Calculated properties

Calculations on Li$_2$MnS$_4$Sn (Pc) with DFT (r2SCAN) yield a size of the bipolar splitting of 0.00 eV.
With r2SCAN+U, we obtain for CoLi$_4$Mn$_3$O$_8$ (C2/m) a size of the bipolar splitting of 0.00 eV.
With r2SCAN+rVV10, we obtain for Br$_2$Mn (P-3m1) a size of the bipolar splitting of 0.00 eV.
Calculations on LiMnCrF6 (P-31c) with DFT (r2SCAN) yield a size of the bipolar splitting of 0.62 eV.